Calculated properties

Calculations on TiSiSb (P4/nmm) with DFT (LDA) yield a density of states within about 0.2 eV of the Fermi level of 0.462 states/eV per atom.
Calculations on KSc<sub>2</sub>FeO<sub>6</sub> (R-3) (with the lattice vectors of KLa<sub>2</sub>FeO<sub>6</sub>) with DFT-PBEsol yield a mean distance to the nearest neighbour of 2.020 Å and a mean distance from the Sc site to its 6 nearest neighbours of 2.162 Å.
Calculations on Hf<sub>4</sub>NiAl (I422) with mBEEF yield an energy of formation of -0.3 eV/atom.
Calculations on Sn<sub>5</sub>S<sub>2</sub>Se<sub>2</sub>Te (R3m) ((10-10) biaxial strain, ε = +1.2%) with DFT-HSE06 yield a volume of 28 Å³/atom.
Calculations on PbCdSe2 (R-3m) (+2% uniaxial strain along [0001]) with evGW0@r2SCAN yield a calculated smallest direct gap of 1.390 eV.
Calculations on InGeSb<sub>2</sub> (R-3m) with BEEF-vdW yield a lowest optical phonon at the zone centre (negative if imaginary) of 72.58 cm⁻¹.
With r2SCAN0, we obtain for MgZn<sub>5</sub>Te<sub>6</sub> (P3m1) a calculated band gap of 3.2 eV.
With DFT (LDA), we obtain for Cd<sub>4</sub>HgTe<sub>5</sub> (I-4) (remark: doubtful: it includes the strain energy of another functional's geometry) an energy of formation of -0.3 eV/atom.
Calculations on Si<sub>2</sub>SeS<sub>2</sub> (Cc) with DFT (LDA) yield an energy of formation of -0.3 eV/atom.
Calculations on TaW<sub>2</sub> (Fd-3m) with DFT-PBEsol yield a volume of 17 Å³/atom.
Calculations on Zr2PdCu (P4/mmm) with r2SCAN+rVV10 yield a density of states within about 0.2 eV of the Fermi level of 1.032 states/eV per atom and a mean Fermi velocity of 3.293 10⁵ m/s.
Calculations on Rb2Au2HfS4 (C222) with TPSS (remark: doubtful: it includes the strain energy of another functional's geometry) yield an energy of formation of -0.9 eV/atom.
Calculations on Cu<sub>7</sub>Si (Fm-3m) (-1% strain applied along the [110] axis) with PBEsol+D3(BJ) yield a density of states within about 0.2 eV of the Fermi level of 0.272 states/eV per atom.
Calculations on Na2AuBi (Cmcm) with DFT-PBEsol yield a lowest optical phonon at the zone centre (negative if imaginary) of 39.09 cm⁻¹.
Calculations on Sr<sub>2</sub>LuWO<sub>6</sub> (C2/m) (shear strain of +4.5% between the [100] and [010] directions) with DFT-HSE06 yield a calculated band gap of 0.0 eV.
With DFT-r2SCAN, we obtain for Au<sub>2</sub>HgSiTe<sub>4</sub> (I-42m) a lowest optical phonon at the zone centre (negative if imaginary) of 10.73 cm⁻¹.